DFT results

Hf2(CN2)N2 in P-3m1 by r2SCAN meta-GGA (remark: without LO-TO splitting) → highest optical phonon frequency at Γ 2112 1/cm
TiV2O7 in C2 by r²SCAN+U (remark: without LO-TO splitting) → highest optical phonon frequency at Γ 1061 1/cm
Na5Cu3Ti4O12 in C2/m by r²SCAN+U (remark: without LO-TO splitting) → highest optical phonon frequency at Γ 748 1/cm
TiSi2O6 in C2 by r2SCAN meta-GGA (remark: without LO-TO splitting) → highest optical phonon frequency at Γ 1109 1/cm